DFT results

r2SCAN predicts that an O atom (neighbours Ga at 1.83 Å (which has 4 O), In at 2.15 Å (6 O), In at 2.16 Å (5 O); 2.68 Å from the defect) at interstitial H (charge -1; as H on metal; nearest metals Zn at 1.7 Å, In at 1.9 Å, Zn at 2.6 Å, Ga at 2.8 Å and Ga at 3.0 Å) in amorphous InGaZnO<sub>4</sub> generated with a cooling rate of 270 K/ps (remark: such values missed their lab check; a learned potential made the glass; usually not the lowest form at this charge) has an oxygen-17 quadrupolar coupling C_Q of 5.32 MHz and an asymmetry parameter η of the electric field gradient tensor of 0.55.